First-principles data

GGA-PBEsol run on AlIn2GaTeSeS2 in Pm (remark: doubtful: the cell and its end members may not have kept one structure) finished: ΔH_mix relative to In₃GaTeSeS₂ (Pm) and Al₃GaTeSeS₂ (Pm) = 11.84 meV per atom